DFT results

r2SCAN gives Re on Y's site in rhombohedral YOF [R-3m] (remark: this charge state isn't settled) a distance between Re and its nearest neighbor O in the +1 charge state of 2.00 angstrom and an off-centre displacement of the Re atom at charge +1 of 0.25 angstrom.
DD-RSH-CAM gives Re on Be's site in wurtzite BeO [P63mc] a distance between Re and its nearest neighbor O in the +5 charge state of 1.71 angstrom, an off-centre displacement of the Re atom at charge +5 of 0.33 angstrom, a distance between Re and its nearest neighbor O in the +4 charge state of 1.69 angstrom, an off-centre displacement of the Re atom at charge +4 of 0.33 angstrom, a distance between Re and its nearest neighbor O in the +3 charge state of 1.81 angstrom and an off-centre displacement of the Re atom at charge +3 of 0.27 angstrom.
DD-RSH-CAM predicts that substitutional Re on the Nb site in ferroelectric NbLiO3 [R3c] has a distance between Re and its nearest neighbor O in the -1 charge state of 1.97 angstrom, an off-centre displacement of the Re atom at charge -1 of 0.15 angstrom, a distance between Re and its nearest neighbor O in the -3 charge state of 1.98 angstrom, an off-centre displacement of the Re atom at charge -3 of 0.16 angstrom, a distance between Re and its nearest neighbor O in the -4 charge state of 1.96 angstrom and an off-centre displacement of the Re atom at charge -4 of 0.14 angstrom.
r2SCAN gives substitutional Re on the Nb site in zeta-Nb2O5 (remark: this charge state isn't settled) a distance between Re and its nearest neighbor O in the -3 charge state of 1.96 angstrom and an off-centre displacement of the Re atom at charge -3 of 0.36 angstrom.